Calculated properties

(101) face of α-cristobalite (SiO₂) bearing 4.9 OCH₃ groups per square nanometer, reaction OMe* + SiMe3(NMe2) → NMe2* + SiMe3(OMe) (SiMe3(NMe2) = (dimethylamino)trimethylsilane), 1.63 nm² cell, gas at 10 Pa by transition-state theory on ωB97M-V//r2SCAN+rVV10 (remark: r2SCAN+rVV10 missed its lab check on sticking probabilities; a lower, reacted state exists) → log10 of the net rate per site in s⁻¹, ignoring competing reactions (150 °C) -19.2, log10 of the net rate per site in s⁻¹, ignoring competing reactions (250 °C) -16.5, log10 of the net rate per site in s⁻¹, ignoring competing reactions (350 °C) -14.6, log10 of the net rate per site in s⁻¹, ignoring competing reactions (450 °C) -13.2
bare TiN(100), reaction RuO4 → RuO3* + O* at a full inhibitor layer of pyridine (bound by pyridine → C5H4N* + ½ H2; 4.5 per nm²), less one molecule per cell,, 1.78 nm² cell, gas at 10 Pa by transition-state theory on r2SCAN+rVV10 (remark: not checked against measurements; its electronic state is in doubt; the product can fall back, so it assumes a further step that takes 1 s; with estimated vibrations) → log10 of the net rate per site in s⁻¹, ignoring competing reactions (150 °C) -0.2, log10 of the net rate per site in s⁻¹, ignoring competing reactions (250 °C) 0.0, log10 of the net rate per site in s⁻¹, ignoring competing reactions (350 °C) 0.2
amorphous Al₂O₃ surface with an OH density of 7.2 nm⁻², reaction O-H* + MoCl5 → O-MoCl4* + HCl at a full inhibitor layer of butylphosphonic acid (bound by BuPO3H2 + OH* → PC4H10O3* + H2O; 5.4 per nm²), less one molecule per cell,, 1.11 nm² cell, gas at 10 Pa by transition-state theory on HSE06-D3(BJ)//r2SCAN+rVV10 (remark: not checked against measurements; from a constrained structure, not a true saddle; one patch of a glass that a learned potential made; the reference layer relaxed to a lower form; the slab has a lower form; the true top may be higher; with estimated vibrations) → log10 of the net rate per site in s⁻¹, ignoring competing reactions (250 °C) -15.4, log10 of the net rate per site in s⁻¹, ignoring competing reactions (400 °C) -12.5, log10 of the net rate per site in s⁻¹, ignoring competing reactions (550 °C) -10.6
amorphous HfO₂ surface with an OH density of 6.7 nm⁻², reaction Hf(NMe2)4 → HfC8H24N4(H)* (in which the surface's O-H bond parts, with what it took from the surface in brackets; Hf(NMe2)4 = tetrakis(dimethylamido)hafnium) at a full inhibitor layer of 1,2,4-triazole (bound by triazole + OH* → C2H2N3* + H2O; 4.2 per nm²), 1.19 nm² cell, gas at 10 Pa by transition-state theory on r2SCAN+rVV10 (remark: not checked against measurements; one patch of a glass that a learned potential made; the product can fall back, so it assumes a further step that takes 1 s; with estimated vibrations) → log10 of the net rate per site in s⁻¹, ignoring competing reactions (150 °C) 1.8, log10 of the net rate per site in s⁻¹, ignoring competing reactions (250 °C) -2.5, log10 of the net rate per site in s⁻¹, ignoring competing reactions (350 °C) -5.4
clean Cu(111), reaction Ru(tmm)(CO)3 → Ru(CO)3* + tmm* (Ru(tmm)(CO)3 = tricarbonyl(trimethylenemethane)ruthenium) at a full inhibitor layer of 2,2,6,6-tetramethyl-3,5-heptanedione (enol) (bound by Hthd → C11H19O2* + ½ H2; 1.3 per nm²), 1.48 nm² cell, gas at 10 Pa by transition-state theory on rev-vdW-DF2//r2SCAN+rVV10 (remark: not checked against measurements; from a constrained structure, not a true saddle; the inhibitors move aside, over an unknown barrier; the top may be a constrained point on the way into the layer; with estimated vibrations) → log10 of the net rate per site in s⁻¹, ignoring competing reactions (150 °C) -10.8, log10 of the net rate per site in s⁻¹, ignoring competing reactions (250 °C) -8.8, log10 of the net rate per site in s⁻¹, ignoring competing reactions (350 °C) -8.1
clean Mo(110), reaction Mo(NtBu)2(NMe2)2 → Mo(NtBu)(NMe2)2* + NtBu* (Mo(NtBu)2(NMe2)2 = bis(tert-butylimido)bis(dimethylamido)molybdenum) at a full inhibitor layer of pyridine (bound by pyridine → C5H4N* + ½ H2; 4.6 per nm²), less one molecule per cell,, 1.54 nm² cell, gas at 10 Pa by transition-state theory on optB88-vdW//r2SCAN+rVV10 (remark: not checked against measurements; from a constrained structure, not a true saddle; its electronic state is in doubt; the final products' energy is unknown; the inhibitors move aside, over an unknown barrier; with estimated vibrations) → log10 of the net rate per site in s⁻¹, ignoring competing reactions (150 °C) -52.7, log10 of the net rate per site in s⁻¹, ignoring competing reactions (250 °C) -43.8, log10 of the net rate per site in s⁻¹, ignoring competing reactions (350 °C) -37.8
bare C54-TiSi2(001), reaction MoO2Cl2 → MoO2Cl* + Cl* at a full inhibitor layer of butanethiol (bound by BuSH → C4H9S* + H*; 5.1 per nm²), less one molecule per cell,, 1.57 nm² cell, gas at 10 Pa by transition-state theory on optB88-vdW//r2SCAN+rVV10 (remark: not checked against measurements; from a constrained structure, not a true saddle; other bonds change too; the product can fall back, so it assumes a further step that takes 1 s; the slab has a lower form; with estimated vibrations) → log10 of the net rate per site in s⁻¹, ignoring competing reactions (250 °C) 2.4, log10 of the net rate per site in s⁻¹, ignoring competing reactions (400 °C) 1.6, log10 of the net rate per site in s⁻¹, ignoring competing reactions (550 °C) -0.9
amorphous Si₃N₄ film surface with NH₂ and NH site densities of 4.3 and 4.3 nm⁻², respectively, reaction [C6H5S]* + MoO2Cl2 → Cl* + [C6H5S]MoO2Cl at a full inhibitor layer of benzenethiol (bound by PhSH + NH2* → C6H5S* + NH3; 3.4 per nm²), less one molecule per cell,, 1.16 nm² cell, gas at 10 Pa by transition-state theory on r2SCAN+rVV10 (remark: not checked against measurements; its edge-sharing tetrahedra may be unusually reactive; one patch of a glass that a learned potential made; the slab has a lower form; with estimated vibrations) → log10 of the net rate per site in s⁻¹, ignoring competing reactions (250 °C) -10.5, log10 of the net rate per site in s⁻¹, ignoring competing reactions (400 °C) -8.2, log10 of the net rate per site in s⁻¹, ignoring competing reactions (550 °C) -6.7
wurtzite CoO(0001) with 5.7 bridging OH per nm² (a model of cobalt's native oxide), reaction O-H* + Ru(EtCp)2 → O-Ru(EtCp)* + EtCpH (Ru(EtCp)2 = bis(ethylcyclopentadienyl)ruthenium) at a full inhibitor layer of butanethiol (bound by BuSH + OH* → C4H9S* + H2O; 5.7 per nm²), less one molecule per cell,, 1.40 nm² cell, gas at 10 Pa by transition-state theory on r2SCAN+rVV10 (remark: not checked against measurements; a structure isn't fully relaxed; from a constrained structure, not a true saddle; the final products' energy is unknown; with estimated vibrations) → log10 of the net rate per site in s⁻¹, ignoring competing reactions (150 °C) -68.6, log10 of the net rate per site in s⁻¹, ignoring competing reactions (250 °C) -55.7, log10 of the net rate per site in s⁻¹, ignoring competing reactions (350 °C) -46.9
amorphous InGaZnO₄ surface with an OH density of 6.9 nm⁻², reaction [C6H6N]* + HfCl4 → Cl* + [C6H6N]HfCl3 at a full inhibitor layer of aniline (bound by aniline + OH* → C6H6N* + H2O; 4.3 per nm²), 1.16 nm² cell, gas at 10 Pa by transition-state theory on optB88-vdW//r2SCAN+rVV10 (remark: not checked against measurements; one patch of a glass that a learned potential made; the slab has a lower form; with estimated vibrations) → log10 of the net rate per site in s⁻¹, ignoring competing reactions (150 °C) -7.7, log10 of the net rate per site in s⁻¹, ignoring competing reactions (250 °C) -6.4, log10 of the net rate per site in s⁻¹, ignoring competing reactions (350 °C) -5.6
hydroxylated m-ZrO₂(1̄11) with 4.5 × 10¹⁴ bridging OH/cm², reaction [C4H8O]H* + Ru(EtCp)2 → [C4H8O]Ru(EtCp)* + EtCpH (Ru(EtCp)2 = bis(ethylcyclopentadienyl)ruthenium) at a full inhibitor layer of butanal (bound by butanal + H* → C4H9O*; 3.0 per nm²), less one molecule per cell,, 1.33 nm² cell, gas at 10 Pa by transition-state theory on rev-vdW-DF2//r2SCAN+rVV10 (remark: not checked against measurements; an unconfirmed saddle; the separated products may be too high; with estimated vibrations) → log10 of the net rate per site in s⁻¹, ignoring competing reactions (150 °C) -22.0, log10 of the net rate per site in s⁻¹, ignoring competing reactions (250 °C) -18.2, log10 of the net rate per site in s⁻¹, ignoring competing reactions (350 °C) -15.5
clean W(110), reaction Hf(NMe2)4 → C8H23HfN4* + H* (by C-H scission; Hf(NMe2)4 = tetrakis(dimethylamido)hafnium) at a full inhibitor layer of 1,3-diisopropylimidazol-2-ylidene (bound by IiPr → C9H15N2* + ½ H2; 1.3 per nm²), less one molecule per cell,, 1.48 nm² cell, gas at 10 Pa by transition-state theory on optB88-vdW//r2SCAN+rVV10 (remark: not checked against measurements; an unconfirmed saddle; its electronic state is in doubt; with estimated vibrations) → log10 of the net rate per site in s⁻¹, ignoring competing reactions (150 °C) 4.1, log10 of the net rate per site in s⁻¹, ignoring competing reactions (250 °C) 4.1, log10 of the net rate per site in s⁻¹, ignoring competing reactions (350 °C) 4.0
amorphous Ta₂O₅ surface with an OH density of 4.7 nm⁻², reaction O-H* + MoO2Cl2 → O-MoO2Cl* + HCl at a full inhibitor layer of butanethiol (bound by BuSH + OH* → C4H9S* + H2O; 3.1 per nm²), less one molecule per cell,, 1.27 nm² cell, gas at 10 Pa by transition-state theory on HSE06-D3(BJ)//r2SCAN+rVV10 (remark: not checked against measurements; an unconfirmed saddle; one patch of a glass that a learned potential made; the separated products may be too high; the slab has a lower form; with estimated vibrations) → log10 of the net rate per site in s⁻¹, ignoring competing reactions (250 °C) 4.1, log10 of the net rate per site in s⁻¹, ignoring competing reactions (400 °C) 3.5, log10 of the net rate per site in s⁻¹, ignoring competing reactions (550 °C) 2.9
(0001) surface of ruthenium with all fcc hollow sites occupied by hydrogen atoms, reaction aniline → NHPh* + H* (by N-H scission), 1.01 nm² cell, gas at 10 Pa by transition-state theory on r2SCAN+rVV10 (remark: this method missed its lab check on sticking probabilities; assumes that the H is carried off) → log10 of the net rate per site in s⁻¹, ignoring competing reactions (150 °C) -13.4, log10 of the net rate per site in s⁻¹, ignoring competing reactions (250 °C) -10.9, log10 of the net rate per site in s⁻¹, ignoring competing reactions (350 °C) -9.2, log10 of the net rate per site in s⁻¹, ignoring competing reactions (450 °C) -7.9
amorphous MoO₃ with 4.1 OH/nm² (model of the native oxide on Mo), reaction O-H* + HfCp2Me2 → O-Hf(C5H5)Me2* + CpH (HfCp2Me2 = bis(cyclopentadienyl)dimethylhafnium), 1.46 nm² cell, gas at 10 Pa by transition-state theory on r2SCAN+rVV10 (remark: this method missed its lab check on sticking probabilities; an upper limit; from a constrained structure, not a true saddle; one patch of a glass that a learned potential made; with estimated vibrations) → log10 of the net rate per site in s⁻¹, ignoring competing reactions (150 °C) -5.4, log10 of the net rate per site in s⁻¹, ignoring competing reactions (250 °C) -4.7, log10 of the net rate per site in s⁻¹, ignoring competing reactions (350 °C) -4.3, log10 of the net rate per site in s⁻¹, ignoring competing reactions (450 °C) -3.9
disordered RuO2 layer on Ru(0001), with 3.8 OH per nm² (a model of ruthenium's native oxide), reaction O-[C4H12NSi]* + MoCl5 → O-MoCl4* + [C4H12NSi]Cl* at a full inhibitor layer of bis(dimethylamino)dimethylsilane (bound by SiMe2(NMe2)2 + H* → SiC4H12N* + C2H7N; 1.9 per nm²), less one molecule per cell,, 1.57 nm² cell, gas at 10 Pa by transition-state theory on r2SCAN+rVV10 (remark: not checked against measurements; a lower path may exist; from a constrained structure, not a true saddle; its electronic state is in doubt; one patch of a glass that a learned potential made; the final products' energy is unknown; with estimated vibrations) → log10 of the net rate per site in s⁻¹, ignoring competing reactions (250 °C) -40.4, log10 of the net rate per site in s⁻¹, ignoring competing reactions (400 °C) -28.5, log10 of the net rate per site in s⁻¹, ignoring competing reactions (550 °C) -20.9